{"formula": "Y₂C₂IBr", "sg": "Cm, #8", "xc": "LDA", "mean density of states in a window of roughly ±0.2 eV centred on EF [states/eV per atom]": 0.287}
{"formula": "FeCo2", "sg": "P-3m1", "case": "(0001) surface, 6.2 Å film", "xc": "PBE", "mean density of states in a window of roughly ±0.2 eV centred on EF [states/eV per atom]": 1.105, "near-EF spin polarization [%]": -68.93, "maximum local spin moment [μB]": 2.513}
{"formula": "SnHfSe₄", "sg": "C2/m, #12", "case": "2D sheet, 2-layer", "xc": "LDA", "mean density of states in a window of roughly ±0.2 eV centred on EF [states/eV per atom]": 0.239}
{"formula": "Cu", "case": "(001) slab, approximately 7 Å thick", "xc": "r2SCAN", "mean density of states in a window of roughly ±0.2 eV centred on EF [states/eV per atom]": 0.306}